DFT results

hydroxyl-covered monoclinic HfO2(-111) with OH densities of 2.3 nm⁻² (terminal) and 2.3 nm⁻² (bridging), Zr atom (in H2O2Zr; bonded to 2 O, and to 2 O of the surface) of the adsorbed product of the step O-H* + O-Zr(OH)3* → (O)2Zr(OH)2* + H2O (earlier: ZrCl4 binds at O-H and loses Cl as HCl, then H2O replaces the grafted group's Cl with OH, releasing HCl (three times)), surface concentration Γ = 0.76 nm⁻² | r2SCAN ΔSCF on r2SCAN+rVV10 geometries (remark: not checked against measurements; the product may have lower forms; less sure for a transition metal in a compound) | Zr 3d5/2 core-level shift with respect to Zr bound to 4 Cl atoms in gaseous ZrCl4: -2.41 eV | Zr 3d5/2 binding-energy shift excluding final-state relaxation, relative to Zr coordinated to 4 Cl in gaseous ZrCl4: -1.72 eV | final-state contribution to the Zr 3d5/2 core-level shift relative to Zr bonded to 4 Cl in gas-phase ZrCl4: -0.69 eV
hydroxylated monoclinic ZrO2(-111), with 4.5 bridging OH per nm², surface Zr atom (bonded to 6 O, and to I of the adsorbate; 1.7 Å below the adsorbate-free surface's top heavy atom) beside reacted HI (split into I (on Zr) and H (on O)), coverage 0.75 per nm² | PBEsol ΔSCF on r2SCAN+rVV10 geometries (remark: its lab check passed, but had no case like this; other products may be lower; less sure for a transition metal in a compound) | Zr 3d5/2 binding energy shift relative to the substrate peak: 0.03 eV
ZnO(10-10) (wurtzite), fluorinated, 11.9 F per square nanometre, Zr atom (in Cl3Zr; bonded to 3 Cl, and to 2 F and O of the surface) of reacted ZrCl4 (split into Cl3F2Zr (with F2 from the slab, on O and Zn) and Cl (on Zn)), surface concentration Γ = 0.75 nm⁻² | PBEsol ΔSCF on r2SCAN+rVV10 geometries (remark: not checked against measurements; the surface is metastable, as it has a lower form; other products may be lower; less sure, as electrons probably drifted into a level that the hole pulls down; less sure for a transition metal in a compound) | Zr 3d5/2 core-level shift with respect to Zr bound to 4 Cl atoms in gaseous ZrCl4: -0.04 eV
bare GaAs(110) surface, Zr atom (bonded to 3 N and 5 C, and to As of the surface) of intact adsorbed ZrCp(NMe2)3, surface concentration Γ = 0.74 nm⁻² | PBEsol ΔSCF on r2SCAN+rVV10 geometries (remark: not checked against measurements; less sure for a transition metal in a compound) | Zr 3d5/2 BE shift relative to Zr with 3 N and 5 C neighbors in free ZrCp(NMe2)3 molecules: 0.38 eV
gaseous zirconium tetraiodide (ZrI4), Zr atom (bonded to 4 I), gas phase, single molecule | all-electron r2SCAN ΔSCF on r2SCAN+rVV10 geometries (remark: its lab check passed, but lacked some of these elements; less sure for a transition metal in a compound) | Zr 3d5/2 core-level shift with respect to Zr bound to 4 Cl atoms in gaseous ZrCl4: -1.24 eV
pristine C54 TiSi2(001), Zr atom (bonded to 4 N, and to Si of the surface) of intact adsorbed Zr(NMe2)4, surface concentration Γ = 0.64 nm⁻² | RPBE ΔSCF on r2SCAN+rVV10 geometries (remark: not checked against measurements; the thin slab distorts; the surface is metastable, as it has a lower form; a bond of the surface opens; less sure for a transition metal in a compound) | core-level Zr 3d5/2 binding-energy shift (relative to Zr bonded to 4 N in gaseous Zr(NMe2)4, after adding the adsorbate-free surface's work function): -1.00 eV